single Pd adatom on bare CoSi2(111), ending in a Si-Co-Si trilayer by RPBE (remark: the same calculation in r2SCAN+rVV10 missed its lab check on barriers) → hopping diffusion barrier in the easiest direction 0.897 eV
Os_1 on Zn(0001) by RPBE (remark: the same calculation in r2SCAN+rVV10 missed its lab check on barriers; the adatom is partly embedded, or the surface buckles under it) → hopping diffusion barrier in the easiest direction 1.206 eV
single V adatom on monolayer WS2 by r²SCAN+rVV10 (remark: this method missed its lab check on barriers) → hopping diffusion barrier in the easiest direction 0.587 eV
Co/Ag(111) (single adatom, 1.5% biaxial tensile strain) by r²SCAN+rVV10 (remark: not checked against measurements) → hopping diffusion barrier in the easiest direction 0.055 eV
lone Ir adatom on 3% biaxially compressed Au(111) by RPBE (remark: not checked against measurements; functionals disagree on its spin) → hopping diffusion barrier in the easiest direction 0.193 eV, barrier for exchange with a surface atom 0.428 eV
lone Ni adatom on 3% biaxially compressed Rh(111) by RPBE (remark: not checked against measurements; functionals disagree on its spin) → hopping diffusion barrier in the easiest direction 0.142 eV
single Ni adatom on monolayer MoTe2 by HSE06//r²SCAN+rVV10 (remark: the same calculation in r2SCAN+rVV10 missed its lab check on barriers; the adatom is metastable, as it's lower once it enters or rearranges the surface; it may sink or react before it hops) → hopping diffusion barrier in the easiest direction 1.013 eV
N_1 on Zr(0001) by r²SCAN+rVV10 (remark: this method missed its lab check on barriers; the adatom is metastable, as it's lower once it enters or rearranges the surface; the slab's magnetism may be an artefact) → hopping diffusion barrier in the easiest direction 0.889 eV
one W ad-atom on W(110) covered by 1.0 ML of pseudomorphic Ru by PBEsol (remark: not checked against measurements; the adatom is metastable, as it's lower once it enters or rearranges the surface; it may sink or react before it hops; the clean slab's structure differs between functionals; the added element's arrangement is assumed) → hopping diffusion barrier in the easiest direction 0.749 eV, barrier for exchange with a surface atom 0.558 eV
single Co adatom on a coherently strained W bilayer on a substrate of Mo(110) by r²SCAN+rVV10 (remark: not checked against measurements; functionals disagree on its spin; the added element's arrangement is assumed) → hopping diffusion barrier in the easiest direction 0.555 eV